Computed values

MgSnI<sub>4</sub> (space group C2/m) was studied in r2SCAN+rVV10, where its m*<sub>e</sub> (∥ layers) equals 0.31 m_0, its electron effective mass m<sub>n</sub>* (density of states) equals 1.0 m_0, its effective density of states in the conduction band at room temperature equals 2.5e+19 cm⁻³, its spacing of the two lowest CBs equals 0.57 eV, its m<sub>h</sub> equals 0.66 m_0 and its hole effective mass parallel to the layers equals 0.56 m_0. Within r2SCAN+rVV10, InBr2Cl (space group C2) is found to have a m*<sub>e</sub> (∥ layers) of 0.49 m_0, an electron effective mass m<sub>n</sub>* (density of states) of 0.44 m_0, an effective density of states in the conduction band at room temperature of 7.4e+18 cm⁻³, a spacing of the two lowest CBs of 0.49 eV, a m<sub>h</sub> of 1.6 m_0 and a hole effective mass parallel to the layers of 2.2 m_0. ScPSe<sub>4</sub> (space group P-1) was studied in r2SCAN+rVV10, where its m*<sub>e</sub> (∥ layers) equals 0.62 m_0, its electron effective mass m<sub>n</sub>* (density of states) equals 1.5 m_0, its effective density of states in the conduction band at room temperature equals 4.7e+19 cm⁻³, its spacing of the two lowest CBs equals 0.69 eV, its m<sub>h</sub> equals 1.4 m_0 and its hole effective mass parallel to the layers equals 1.2 m_0. Within r2SCAN+rVV10, C<sub>22</sub>H<sub>24</sub>Er<sub>2</sub>O<sub>16</sub> (space group P-1) is found to have a m*<sub>e</sub> (∥ layers) of 19 m_0, an electron effective mass m<sub>n</sub>* (density of states) of 10 m_0, an effective density of states in the conduction band at room temperature of 8e+20 cm⁻³, a spacing of the two lowest CBs of 0.12 eV, a m<sub>h</sub> of 6.1 m_0 and a hole effective mass parallel to the layers of 4.1 m_0. Within r2SCAN+rVV10, Au<sub>2</sub>SeBr<sub>3</sub> (space group P-1) is found to have a m*<sub>e</sub> (∥ layers) of 0.39 m_0, an electron effective mass m<sub>n</sub>* (density of states) of 1.9 m_0, an effective density of states in the conduction band at room temperature of 6.7e+19 cm⁻³, a spacing of the two lowest CBs of 0.46 eV, a m<sub>h</sub> of 0.77 m_0 and a hole effective mass parallel to the layers of 0.61 m_0. Within r2SCAN+rVV10, CAs<sub>2</sub>O<sub>5</sub> (space group P1) is found to have a m*<sub>e</sub> (∥ layers) of 2.4 m_0, an electron effective mass m<sub>n</sub>* (density of states) of 5.7 m_0, an effective density of states in the conduction band at room temperature of 3.4e+20 cm⁻³, a spacing of the two lowest CBs of 0.20 eV, a m<sub>h</sub> of 2.0 m_0 and a hole effective mass parallel to the layers of 7.6 m_0. EuMnI<sub>4</sub> (space group P2/m) was studied in r2SCAN+U+rVV10, where its m*<sub>e</sub> (∥ layers) equals 0.56 m_0, its electron effective mass m<sub>n</sub>* (density of states) equals 1.2 m_0, its effective density of states in the conduction band at room temperature equals 3.3e+19 cm⁻³, its splitting between the lowest CB and the next like-spin CB equals 0.25 eV, its m<sub>h</sub> equals 15 m_0 and its hole effective mass parallel to the layers equals 9.9 m_0. Pa<sub>2</sub>SCl<sub>8</sub> (space group C2/m) was studied in r2SCAN+rVV10, where its m*<sub>e</sub> (∥ layers) equals 10 m_0, its electron effective mass m<sub>n</sub>* (density of states) equals 16 m_0, its effective density of states in the conduction band at room temperature equals 1.6e+21 cm⁻³, its spacing of the two lowest CBs equals 0.00 eV, its m<sub>h</sub> equals 3.1 m_0 and its hole effective mass parallel to the layers equals 2.1 m_0. CrPS<sub>4</sub> (space group C2/m) was studied in r2SCAN+rVV10, where its m*<sub>e</sub> (∥ layers) equals 1.2 m_0, its electron effective mass m<sub>n</sub>* (density of states) equals 2.7 m_0, its effective density of states in the conduction band at room temperature equals 1.1e+20 cm⁻³, its splitting between the lowest CB and the next like-spin CB equals 0.15 eV, its m<sub>h</sub> equals 0.62 m_0 and its hole effective mass parallel to the layers equals 0.43 m_0. Within r2SCAN+rVV10, YTaS4 (space group C2/c) is found to have a m*<sub>e</sub> (∥ layers) of 0.88 m_0, an electron effective mass m<sub>n</sub>* (density of states) of 1.2 m_0, an effective density of states in the conduction band at room temperature of 3.4e+19 cm⁻³, a spacing of the two lowest CBs of 0.13 eV, a m<sub>h</sub> of 0.88 m_0 and a hole effective mass parallel to the layers of 0.73 m_0. α-zirconium phosphate (Zr(HPO<sub>4</sub>)<sub>2</sub>·H<sub>2</sub>O) was studied in r2SCAN+rVV10, where its m*<sub>e</sub> (∥ layers) equals 6.7 m_0, its electron effective mass m<sub>n</sub>* (density of states) equals 12 m_0, its effective density of states in the conduction band at room temperature equals 1e+21 cm⁻³, its spacing of the two lowest CBs equals 0.00 eV, its m<sub>h</sub> equals 8.0 m_0 and its hole effective mass parallel to the layers equals 5.4 m_0. SrMg<sub>2</sub>I<sub>6</sub> (space group C2/m) was studied in r2SCAN+rVV10, where its m*<sub>e</sub> (∥ layers) equals 0.54 m_0, its electron effective mass m<sub>n</sub>* (density of states) equals 0.71 m_0, its effective density of states in the conduction band at room temperature equals 1.5e+19 cm⁻³, its spacing of the two lowest CBs equals 0.17 eV, its m<sub>h</sub> equals 1.2 m_0 and its hole effective mass parallel to the layers equals 3.2 m_0. Cr3O8 (space group C2/m) was studied in r2SCAN+U+rVV10, where its m*<sub>e</sub> (∥ layers) equals 5.5 m_0, its electron effective mass m<sub>n</sub>* (density of states) equals 6.4 m_0, its effective density of states in the conduction band at room temperature equals 4e+20 cm⁻³, its splitting between the lowest CB and the next like-spin CB equals 1.04 eV, its m<sub>h</sub> equals 7.1 m_0 and its hole effective mass parallel to the layers equals 5.0 m_0. Within r2SCAN+rVV10, Zn(NO3)2·2H2O (space group P21/c) is found to have a m*<sub>e</sub> (∥ layers) of 10 m_0, an electron effective mass m<sub>n</sub>* (density of states) of 9.6 m_0, an effective density of states in the conduction band at room temperature of 7.5e+20 cm⁻³, a spacing of the two lowest CBs of 0.00 eV, a m<sub>h</sub> of 3.5 m_0 and a hole effective mass parallel to the layers of 3.0 m_0. Within DFT-r2SCAN, Bi<sub>2</sub>InS<sub>4</sub>F (space group C2/m) is found to have a m*<sub>e</sub> (∥ layers) of 0.84 m_0, an electron effective mass m<sub>n</sub>* (density of states) of 1.2 m_0, an effective density of states in the conduction band at room temperature of 3.3e+19 cm⁻³, a spacing of the two lowest CBs of 0.66 eV, a m<sub>h</sub> of 1.3 m_0 and a hole effective mass parallel to the layers of 1.4 m_0. Within r2SCAN+rVV10, In2TaBr8 (space group P-1) is found to have a m*<sub>e</sub> (∥ layers) of 0.26 m_0, an electron effective mass m<sub>n</sub>* (density of states) of 1.2 m_0, an effective density of states in the conduction band at room temperature of 3.3e+19 cm⁻³, a splitting between the lowest CB and the next like-spin CB of 0.36 eV, a m<sub>h</sub> of 1.1 m_0 and a hole effective mass parallel to the layers of 0.74 m_0.